Task: estimate the the bands' velocities (r²SCAN, with PBEsol's spin-orbit correction) result for IrSn in P-62m (spin-orbit: if heavy).
Answer: Drude plasma energy at the r2SCAN level, with any correction for the spin-orbit interaction 5.36 eV

Q: What does the bands' velocities (r²SCAN, with PBEsol's spin-orbit correction) give for cubic ReTcO$_6$ in #225 (spin-orbit: if heavy)?
A: The Drude plasma energy at the r2SCAN level, with any correction for the spin-orbit interaction is 5.45 eV.